Simulation summary

Compound	Space group	System	Theory	Remark	Result
antifluorite Mg2C	-	-2.25% biaxial strain in the (001) plane	PBEsol+D3(BJ)	-	hole mass (harmonic mean over directions) 0.703 m_e; energy relative to the unstrained cell 13.25 meV/atom; mean in-plane stress, positive in tension -7.539 GPa
PbCd2SeTe2	I4/mmm	on the lattice of PbGe2SeTe2	r2SCAN	-	calculated band gap 0.00 eV
SrSn2NiF8	P2/m	-	r2SCAN	doubtful	hole mass (harmonic mean over directions) 1.240 m_e
Rb2GeBr2I2	I4/mmm	-1% biaxial strain in the (001) plane	LAK	-	mean electron mass 0.20 electron masses
Sc3Cu2Ag3	P-62m	-	r2SCAN	-	energy of formation -0.25 eV per atom
ordered MgSe0.5S0.5	P-4m2	-3% uniaxial strain along [100], other dimensions held	HSE06	-	mean electron mass 0.26 electron masses
BiTl2FeO6	R3	-	r2SCAN+rVV10	not the ground state; doubtful	mean electron mass 1.16 electron masses
CoNiRu6	Cmmm	-	PBEsol	-	energy of formation 0.50 eV per atom
Fe4NiGa2	R-3m	-	LDA	-	calculated band gap 0.00 eV
ordered TlBr0.8I0.2	C2/m	-	DD-PBE0	-	calculated smallest direct gap 3.167 eV
Cd2Zr3O8	C2/m	+1.5% biaxial strain in the (010) plane	HSE06	-	calculated smallest direct gap 4.786 eV; energy relative to the unstrained cell 4.126 meV/atom; mean in-plane stress, positive in tension 3.307 GPa
GdSc2ZnN	P4/mmm	at 7.5 GPa	PBEsol+SOC	-	density of states within about 0.2 eV of the Fermi level 0.747 states/eV per atom; largest spin moment on one atom 6.818 μB; largest orbital moment on one atom, in size 0.013 μB
MgCdZn4O6	P3	-	MACE-MPA-0 (machine-learned potential)	-	lowest optical phonon at the zone centre (negative if imaginary) 83.03 cm⁻¹
H2VO3	C2/c	no spin	MGGAC	-	density of states within about 0.4 eV of the Fermi level 0.296 states/eV per atom
Mn2Ge	P6_3/mmc	no spin	WC	-	density of states within about 0.4 eV of the Fermi level 1.866 states/eV per atom
LaMn2In2B	P4/mmm	on the lattice of LaRu2In2B	BEEF-vdW	-	net moment 0.77 μB per atom
NbNi2Rh3Al2	P3m1	-	MS-B86bl	-	density of states within about 0.2 eV of the Fermi level 0.676 states/eV per atom
TiPtGe2	Pmc21	+1.5% uniaxial strain along [010]	r2SCAN	-	density of states within about 0.2 eV of the Fermi level 0.537 states/eV per atom
C6H8N2O2	P2_1/c	at 6 GPa	HSE06+D3(BJ)	-	calculated smallest direct gap 3.130 eV
KNaZn3O4	Cm	-	MACE-MPA-0 (machine-learned potential)	-	shear modulus (Hill average) 28.73 GPa; Young's modulus (Hill average) 76.15 GPa; Poisson's ratio (Hill average) 0.325; longitudinal speed of sound in a polycrystal 5.141 km/s; transverse speed of sound in a polycrystal 2.615 km/s; elastic Debye temperature 360.7 K
Mo3Ga2	P4/mbm	on the lattice of Mo3Al2	WC	-	calculated band gap 0.00 eV
NbV4Co	F-43m	-	PBEsol	-	density of states within about 0.2 eV of the Fermi level 1.252 states/eV per atom; spin polarisation near the Fermi level 4.96 %; shear modulus (Hill average) 59.34 GPa; Young's modulus (Hill average) 160.5 GPa; elastic constant C11 254.0 GPa; elastic constant C12 144.5 GPa
W2Co4CuNi	P4/nmm	on the lattice of W2Rh4CuNi	PBEsol	-	density of states within about 0.4 eV of the Fermi level 1.190 states/eV per atom; spin polarisation near the Fermi level -7.86 %; largest spin moment on one atom 0.283 μB
HfNbCoGe2	C2/m	-	r2SCAN	-	volume 15.6 Å³ per atom